When PbSnP2 (#160) is calculated with PBE+D3(BJ), the average electron effective mass is 0.39 m₀.